{"compound": "Ge2SSe", "space_group": "#31", "method": "rev-vdW-DF2", "E_form [eV atom⁻¹]": -0.31}
{"compound": "Ru3Ir2Co", "space_group": "#12", "method": "DFT (LDA)", "remark": "doubtful: it includes the strain energy of another functional's geometry", "E_form [eV atom⁻¹]": 0.05}
{"compound": "lead hafnate", "space_group": "#99", "method": "DFT-PBEsol", "remark": "doubtful: it includes the strain energy of another functional's geometry", "E_form [eV atom⁻¹]": -2.76}
{"compound": "BiS2", "space_group": "P-3m1", "method": "r2SCAN+D3(BJ)", "E_form [eV atom⁻¹]": -0.14}
{"compound": "InGaSbAs", "space_group": "#8", "method": "MACE-MPA-0 (machine-learned potential)", "E_form [eV atom⁻¹]": -0.20}
{"compound": "ZrVSiN", "space_group": "#160", "method": "DFT (LDA)", "E_form [eV atom⁻¹]": -1.04}
{"compound": "Ga3PAs2", "space_group": "#156", "system": "P3m1 ordering, 17% unlike pairs", "method": "DFT (LDA)", "E_form [eV atom⁻¹]": -0.32}
{"compound": "Cd4SSeTe2", "space_group": "#12", "method": "DFT-PBE", "E_form [eV atom⁻¹]": -0.37}
{"compound": "Pt2Cd3Sn", "space_group": "#160", "method": "PET-MAD-S 1.6 (machine-learned potential)", "E_form [eV atom⁻¹]": -0.37}
{"compound": "Sn3Si7", "space_group": "#119", "method": "LAK", "remark": "doubtful: it includes the strain energy of another functional's geometry", "E_form [eV atom⁻¹]": 0.19}
{"compound": "In2AlSb3", "space_group": "#9", "method": "DFT-PBEsol", "E_form [eV atom⁻¹]": -0.09}
{"compound": "CaHg2SnO5", "space_group": "P3m1", "method": "SevenNet-l3i5 (machine-learned potential)", "remark": "doubtful: it includes the strain energy of another functional's geometry", "E_form [eV atom⁻¹]": -0.96}